Simulation summary

Q: What does r²SCAN+rVV10 give for C2H6 on the bare tantalum (110) surface (non-dissociative adsorption, θ = 0.81 nm⁻²) (remark: this method missed its lab check)?
A: The E_ads (negative for stable adsorption) is -0.25 eV.

Task: estimate the HSE06 result for Be on Al's site next to Hf on Al's site in wurtzite AlN (space group P63mc) (charge -1, spin 1/2, about C1 symmetry, nucleus: Hf with 5 N at 2.00 to 2.74 Å, part of the defect and with the most spin) (remark: hardly checked against measurements for such a metal; the orbital term is left out, and may be large; the isotropic part lacks core polarization).
Answer: ¹⁷⁷Hf principal hyperfine coupling constant (smallest in magnitude) 65.0 MHz, ¹⁷⁷Hf A-tensor eigenvalue of intermediate magnitude 77.2 MHz and hafnium-177 hyperfine interaction tensor eigenvalue farthest from zero 129 MHz

Q: What does PBEsol ΔSCF on r²SCAN+rVV10 geometries give for a surface Cu atom (bonded to 9 Cu, and to W of the adsorbate; level with the adsorbate-free surface's top heavy atom; one of 2 alike) beside the adsorbed product of the step W(CO)6 → W(CO)5* + CO* on bare Cu(111) (coverage 1.14 per nm²) (remark: its lab check passed, but had no case like this; the product may have lower forms)?
A: The E_B(Cu 2p3/2) (E_F = 0, calibrated to one experimental line) is 932.75 eV and the Cu 2p3/2 BE shift from the substrate signal is -0.06 eV.

Q: What does HSE06 give for interstitial H (H_i) in 2H-WSe2 (spin magnetic moments of 0 and 1 μB in charge states +1 and 0, respectively) (remark: from an extrapolated curve; such barriers missed their lab check, and real ones can be far lower)?
A: The classical barrier for electron capture at charge state +1 (configuration-coordinate diagram) is 0.01 eV, the electron capture barrier from Marcus theory (initial charge state +1) is 0.00 eV and the Marcus-theory energy barrier to hole capture, initial charge 0 is 0.64 eV.

Q: What does HSE06 on r²SCAN geometries give for an O atom (bonded to 2 Ga and 1 Zn; 3.67 Å from the defect) at interstitial H (charge -1; as a hydroxyl; nearest metals Zn at 2.6 Å, Zn at 2.7 Å, Ga at 2.7 Å, In at 2.8 Å and Ga at 2.9 Å) in amorphous In-Ga-Zn oxide (In:Ga:Zn = 1:3:2) (remark: such values missed their lab check; a learned potential made the glass; metals trap two of the electrons, and in HSE06 such forms are almost never as stable as charge +1)?
A: The electric quadrupole coupling constant C_Q of the O-17 nucleus is 6.50 MHz.

Task: estimate the RPBE result for NH2 adsorbed on bare WC(0001), ending in W (coverage 1.14 per nm², reacted: split into NH (on W) and H (on W), 1 N-H bond opened) (remark: the same calculation in r2SCAN+rVV10 missed its lab check; other products may be lower).
Answer: reactive adsorption energy from the gas (negative if exothermic) -4.72 eV

Q: What does r2SCAN give for a Zn atom (bonded to 4 O; 3.61 Å from the defect) at interstitial H (charge -1; as H on metal; nearest metals Zn at 1.7 Å, In at 1.9 Å, Zn at 2.2 Å, Zn at 3.3 Å and In at 3.5 Å) in amorphous InGaZnO_x (In/Ga/Zn molar ratio 5/1/6) (remark: not checked against measurements; a learned potential made the glass; usually not the lowest form at this charge; without the cell's charged background, about 0.2 eV higher per unit of positive charge; with the core hole its sign may differ)?
A: The initial-state Zn 1s core-level binding energy shift relative to the Zn average in the defect-free film is -0.26 eV and the initial-state Zn 1s core-level shift (CLS) from the same atom's binding energy in the pristine structure is -0.39 eV.

Q: What does RPBE ΔSCF on r²SCAN+rVV10 geometries give for an F atom (bonded to W, and to Co of the surface; F-W 1.94 Å, F-surface Co 2.14 Å; one of 2 alike) of intact adsorbed WF6 on adsorbate-free Co(0001) (surface coverage 1.19 nm⁻²) (remark: its lab check passed, but had no case like this; partly dissociated, with a bond stretched by over 18%)?
A: The E_B(F 1s) (E_F = 0, calibrated to one experimental line) is 684.31 eV.

Q: What does r2SCAN give for Gd on B's site in Al7BN8 (space group Cm) (an ordered alloy) (remark: this charge state isn't settled)?
A: The nearest-neighbour distance d_NN of Gd (neighbour: N), charge -2 is 2.20 angstrom and the Gd off-site displacement, q = -2 is 0.14 angstrom.

Task: estimate the r²SCAN+rVV10 result for layered hexagonal (held flat) Al0.75Sc0.25N with Zr on 6.25% of the cation sites and compensating vacancies on 2.08% of the cation sites (clamped to the wurtzite phase's (0001) plane at +2% biaxial strain, one quasi-random Al32Sc12Zr3N48 cell) (remark: the same calculation in HSE06 missed its lab check).
Answer: computed band gap (counting any defect levels) 1.92 eV

Q: What does r²SCAN + harmonic transition-state theory give for an O vacancy near the interface of monoclinic-phase HfO2(001) on an amorphous SiO2 layer (6.0 Å into the amorphous SiO2 from interface 1, total charge 0, reaction: Si-Si + HCl → Si-Cl + H-Si) (remark: one path at one site in one model; the reactants have a lower arrangement; only H's modes are counted; no tunnelling; not checked against measurements)?
A: The deuterium kinetic isotope effect (k_H/k_D) on the forward rate constant at 125 °C is 2.3 and the deuterium kinetic isotope effect (k_H/k_D) on the forward rate constant at 400 °C is 1.8.

Task: estimate the harmonic transition-state theory on r²SCAN+rVV10//rev-vdW-DF2 result for the reaction Ru(cyclo[CH2CHCHCHCHCH])(cymene)* → Ru(cymene)* + cyclo[CH2CHCHCHCHCH]* on Ru(10-11) (cymene: p-cymene) (remark: the same calculation in rev-vdW-DF2 missed its lab check on barriers; an adsorbate's ring lies on the surface, and has nearly left its metal; only an estimate, as no saddle converged).
Answer: log10(k_f/s⁻¹) at 200 °C 11.0, log10(k_f/s⁻¹) at 300 °C 11.3 and log10(k_f/s⁻¹) at 400 °C 11.5

Q: What does PBEsol on r²SCAN geometries give for vacancy-mediated migration of Ir in NiSi (space group #62) (Ir_Si + V_Si start, lowest-energy pair with Ir on the Ni site, axes b < a < c) (remark: not checked against measurements; the host rearranges differently round the pair and the lone vacancy)?
A: The solute–vacancy binding enthalpy at 0 K (positive when the pair is bound) is 0.85 eV.

Task: estimate the detailed balance with unit sticking on rev-vdW-DF2 result for CH3NHCH2CH2N(CH3)CH3 adspecies on the Al termination of Ni2Al3(10-11) (remark: this method missed its lab check on binding energies).
Answer: log10 k_des (s⁻¹) at 200 °C 0.6, log10 k_des (s⁻¹) at 300 °C 3.9 and log10 k_des (s⁻¹) at 400 °C 6.2

Q: What does DD-r²SCAN give for a C–vacancy defect pair (C_Si–V_Si) in quartz (SiO2) (space group #154) (energetically preferred configuration in each charge state) (remark: depends on the cell's size; not checked against measurements)?
A: The P_min (q = 0), lowest principal value of the elastic dipole tensor P_ij (P > 0 for expansion) is -31.3 eV, the intermediate principal elastic dipole component, charge 0 (sign convention: positive = expansive) is -8.8 eV and the maximum eigenvalue of the elastic dipole tensor P_ij for q = 0 (positive = expansive) is 15.4 eV.

Q: What does PBEsol on HSE06 geometries give for a W substitutional (W_Si) in Si (charge -1, spin 1/2, about D2d symmetry, nucleus: Si with 4 Si at 2.35 to 2.36 Å, 7.71 Å from the atom with the most spin, mean of 4 alike) (remark: the isotropic part lacks core polarization)?
A: The ²⁹Si isotropic hyperfine coupling constant is -3.77 MHz and the ²⁹Si anisotropic HFCC A_aniso (A∥ = A_iso + 2A_aniso) is -0.22 MHz.